Within rev-vdW-DF2, Cu$_3$PAs in P-6m2, no. 187 is found to have a density of states within about 0.2 eV of the Fermi energy of 0.759 states/eV per atom.